We ran r²SCAN on Cs3FeS3 in R3m, rhombohedral and found that its net magnetic moment is 0.00 μB per atom.

When MgTi4Pd3 in P4/mmm, tetragonal is calculated with r²SCAN, the net magnetic moment is 0.00 μB per atom.

When Cs3AuSe2 in R-3c, rhombohedral is calculated with r2SCAN+rVV10, the net magnetic moment is 0.00 μB per atom.

When BaBOF3 in P21 is calculated with PBE, the net magnetic moment is 0.00 μB per atom.

When Sc3Pt2 in R-3, rhombohedral is calculated with r²SCAN, the net magnetic moment is 0.00 μB per atom.

We ran r²SCAN on EuMn4Al8 in I4/mmm (remark: the magnetic order is undecided) and found that its net magnetic moment is 0.35 μB per atom.

When LuZrSb in I4/mmm, tetragonal is calculated with r²SCAN, the net magnetic moment is 0.04 μB per atom.

We ran r²SCAN on Na2AgI4 in P63/mmc, hexagonal (remark: the magnetic order is undecided) and found that its net magnetic moment is 0.00 μB per atom.

When SrCuF4 in R-3, rhombohedral is calculated with PBE, the net magnetic moment is 0.17 μB per atom.

We ran r²SCAN on BaHg2Sn2 in P42/mnm, tetragonal and found that its net magnetic moment is 0.00 μB per atom.

When Co2NiB3 in Cmcm, orthorhombic is calculated with r²SCAN (remark: the magnetic order is undecided), the net magnetic moment is 0.00 μB per atom.

We ran PBE on Gd2Mg2CuAg3 in Pn-3m, cubic and found that its net magnetic moment is 1.86 μB per atom.

When HgAu2O2 in P41212, tetragonal is calculated with r2SCAN+D4, the net magnetic moment is 0.00 μB per atom.

We ran r2SCAN+U on ordered Sr0.5Ca0.5MnO3 in I-42m, tetragonal and found that its net magnetic moment is 0.00 μB per atom.

When rhenium(IV) fluoride in Fdd2, orthorhombic is calculated with r²SCAN, the net magnetic moment is 0.00 μB per atom.

When As2TeSe2 in P21/c, monoclinic is calculated with r2SCAN+rVV10, the net magnetic moment is 0.00 μB per atom.

We ran r2SCAN+D4 on Se2Br in Cm and found that its net magnetic moment is 0.00 μB per atom.

When La3Te4 in I-43d, cubic is calculated with r2SCAN+rVV10, the net magnetic moment is 0.00 μB per atom.

We ran r2SCAN+U on Sr3NiTaO7 in Cmcm, orthorhombic (remark: the magnetic order is undecided) and found that its net magnetic moment is 0.00 μB per atom.

We ran r2SCAN+U+rVV10 on V2F5 in C2/c, monoclinic (remark: the magnetic order is undecided) and found that its net magnetic moment is 0.71 μB per atom.

When ReCoP in Pnma, orthorhombic is calculated with r²SCAN, the net magnetic moment is 0.32 μB per atom.

When TiNi2Rh in P4/mmm, tetragonal is calculated with r²SCAN, the net magnetic moment is 0.18 μB per atom.

We ran r²SCAN on Ca2Pd4Zn13 in R3m and found that its net magnetic moment is 0.00 μB per atom.

We ran PBE on ordered Rb0.5Li0.5H in P4/nmm, tetragonal and found that its net magnetic moment is 0.00 μB per atom.

We ran PBE on Eu2SeF2 in P-3m1 and found that its net magnetic moment is 2.80 μB per atom.

When Y3BiSe6 in Pm, monoclinic is calculated with r2SCAN+rVV10, the net magnetic moment is 0.00 μB per atom.

We ran r2SCAN+rVV10 on K2CdPb in Cmcm, orthorhombic and found that its net magnetic moment is 0.00 μB per atom.

When boron fluoride oxide in P212121, orthorhombic is calculated with r2SCAN+rVV10, the net magnetic moment is 0.00 μB per atom.

We ran r²SCAN on Ta3W3Ge2 in R32, rhombohedral and found that its net magnetic moment is 0.00 μB per atom.

When Zr4MoSi3 in I4/mcm, tetragonal is calculated with r²SCAN, the net magnetic moment is 0.00 μB per atom.

We ran r2SCAN+rVV10 on In2AlBr6 in P-4, tetragonal and found that its net magnetic moment is 0.00 μB per atom.

We ran r2SCAN+rVV10 on CsPbAs in C2/m, monoclinic and found that its net magnetic moment is 0.00 μB per atom.